Simulation summary

At the HSE06+D3 level, tetragonal bismuth oxide bromide shows an energy of formation of -1.17 eV/atom. When it is measured, the formation enthalpy is -297 kJ/mol.
According to optB88-vdW, beta-AuTi₃ [Pm-3n] has an energy of formation of -0.39 eV/atom.
According to LDA, YVO4 [I41/amd] has an energy of formation of -3.35 eV/atom.
According to r²SCAN, BiPS4 [Ibca] has an energy of formation of -0.37 eV/atom.